DFT results

Within r²SCAN, Cu2ScF8 (C2/m) (remark: has imaginary modes; may be too low, without LO-TO splitting) is found to have a highest phonon frequency of 635 cm-1.
NaGaO$_2$ (Pna2$_1$) was studied in r²SCAN (remark: signs depend on the cell's orientation), where its piezoelectric stress coefficient (e15) equals -0.33 C/m², its piezoelectric stress coefficient (e24) equals -0.32 C/m², its piezoelectric stress coefficient (e31) equals -0.30 C/m², its piezoelectric stress coefficient (e32) equals -0.57 C/m² and its piezoelectric stress coefficient (e33) equals 1.03 C/m².
Sr$_2$Bi$_2$Te$_5$ (P$\bar{3}$m1) was studied in r²SCAN and r²SCAN+rVV10, where its static dielectric constant equals 32.1.
Within r²SCAN + spin-orbit coupling, valence-band holes in PtS$_2$ (R$\bar{3}$m) (remark: The undoped crystal's own electrons and holes change the coefficient by 10 μV/K or more up to 10¹⁸ per cm³ at 900 K, and the second set's often at heavier doping and lower temperature too. Those values hang on the gap, and on giving electrons and holes the same relaxation time. r2SCAN usually makes a gap too narrow. HSE06 gives these bands a gap of 2.11 eV) is found to have a Seebeck coefficient at 300 K (doping 1e+18 per cm³) of 774 μV/K, a Seebeck coefficient at 300 K (doping 1e+19 per cm³) of 576 μV/K, a Seebeck coefficient at 300 K (doping 1e+20 per cm³) of 378 μV/K and a Seebeck coefficient at 300 K (doping 1e+21 per cm³) of 181 μV/K.
Within r²SCAN, BaZn(BO$_3$)F (P$\bar{6}$) (remark: signs depend on the cell's orientation) is found to have an ions' part of the Pockels coefficient (r11) of -0.84 pm/V and an ions' part of the Pockels coefficient (r22) of -0.66 pm/V.
Within r²SCAN and r²SCAN+rVV10, vacancy-ordered double perovskite Cs2TeBr6 (Fm-3m) is found to have an electronic permittivity of 3.96, an ionic permittivity of 3.23, a refractive index of 1.99, a birefringence of 0.000, a reflectance below the gap of 0.110 and an electronic polarisability of 38.1 Å³ per formula unit.
Within r²SCAN+U, Ba$_4$Mn$_3$ZrO$_{12}$ (R$\bar{3}$m) is found to have a mean phonon frequency (Ba) of 103 cm-1, a mean phonon frequency (Mn) of 342 cm-1, a mean phonon frequency (Zr) of 232 cm-1 and a mean phonon frequency (O) of 410 cm-1.
Rb$_2$Th$_2$S$_5$ (Cmce) (temp. 300 K) was studied in r²SCAN+rVV10, where its lattice thermal conductivity (a) equals 0.91 W/(m K), its lattice thermal conductivity (b) equals 2.0 W/(m K) and its lattice thermal conductivity (c) equals 2.1 W/(m K).
TiRu$_3$O$_8$ (Immm) was studied in r²SCAN, where its magnetic moment equals 0.00 μB/atom.
rock-salt ScN (Fm-3m) (at 600 K) was studied in r²SCAN, where its median free path (heat carriers) equals 16 nm, its median speed (heat carriers) equals 5.7 km/s and its median lifetime (heat carriers) equals 2.1 ps.
monoclinic InPSe2S2 (No. 5) was studied in r²SCAN+rVV10 and r²SCAN, where its largest longitudinal e equals 0.21 C/m², its largest longitudinal d equals 6.2 pC/N, its largest shear d equals 17.2 pC/N, its size of hydrostatic d equals 1.9 pC/N, its largest longitudinal g equals 70.1 mV m/N and its largest thickness coupling k2 equals 1.1 %.
Within r²SCAN, Ag$_2$ScInO$_4$ (P$\bar{3}$m1) is found to have a nearest neighbours (Ag–O) of 2.07 Å, a nearest neighbours (Sc–O) of 2.13 Å and a nearest neighbours (In–O) of 2.17 Å.
Within r²SCAN, La$_6$MgGe$_2$S$_{14}$ (P3) (temp. 600 K) is found to have a lattice thermal conductivity of 1.1 W/(m K), an isotopically pure lattice thermal conductivity of 1.1 W/(m K), a lattice thermal conductivity in 100 nm grains of 0.91 W/(m K), a lattice thermal diffusivity of 0.67 mm²/s, an isochoric heat capacity of 1.70 MJ/(m³ K) and a heat capacity weighted anharmonic linewidth percent of frequency of 4.2.
Within r²SCAN, BaGaTeO6 (P-31c) is found to have a site moments (O) of 0.16 μB.
Within r²SCAN, LaScGeO$_5$ (C2/c) is found to have a calculated least direct gap of 4.56 eV.
alpha-Sn (Fd-3m) (at 300 K) was studied in r²SCAN, where its cubic forces at classical thermal displacements percent of harmonic equals 18, its four phonon percent of heat carrying phonons scattering equals 19 and its tunnelling percent of conductivity equals 1.